At the r²SCAN+rVV10 level, TlPbLaCl6 (space group P-6, hexagonal) shows a lowest zone-centre optical mode frequency of 14 cm^-1, a highest zone-centre phonon wavenumber with the longitudinal-optical (LO) correction of 253 cm^-1 and a mean wavenumber of the polar vibrational modes of 18 cm^-1.

According to r²SCAN+rVV10, Ra2PbF6 (space group I4/mmm, tetragonal) has a lowest zone-centre optical mode frequency of -54 cm^-1 and a highest zone-centre phonon wavenumber with the longitudinal-optical (LO) correction of 331 cm^-1.

According to r²SCAN+rVV10, Ag2SeI6 (space group C2/m, monoclinic) has a lowest zone-centre optical mode frequency of 7 cm^-1 and a highest zone-centre phonon wavenumber with the longitudinal-optical (LO) correction of 172 cm^-1.

According to r²SCAN+rVV10, Li2BeF4 (FLiBe) (space group Ama2, orthorhombic) has a lowest zone-centre optical mode frequency of 71 cm^-1 and a highest zone-centre phonon wavenumber with the longitudinal-optical (LO) correction of 931 cm^-1.

According to r²SCAN+rVV10, LiSrP (space group P-6m2, hexagonal) has a lowest zone-centre optical mode frequency of 136 cm^-1, a highest zone-centre phonon wavenumber with the longitudinal-optical (LO) correction of 469 cm^-1 and a mean wavenumber of the polar vibrational modes of 150 cm^-1.

According to r²SCAN+rVV10, CsGaTe2 (space group I4/mcm) has a lowest zone-centre optical mode frequency of 44 cm^-1 and a highest zone-centre phonon wavenumber with the longitudinal-optical (LO) correction of 225 cm^-1.

According to r²SCAN+rVV10, RbSO4F (space group P-1, triclinic) has a lowest zone-centre optical mode frequency of 58 cm^-1 and a highest zone-centre phonon wavenumber with the longitudinal-optical (LO) correction of 1338 cm^-1.

At the r²SCAN+rVV10 level, Pb3S2I2 (space group R-3m, rhombohedral) shows a lowest zone-centre optical mode frequency of 30 cm^-1, a highest zone-centre phonon wavenumber with the longitudinal-optical (LO) correction of 230 cm^-1 and a mean wavenumber of the polar vibrational modes of 45 cm^-1.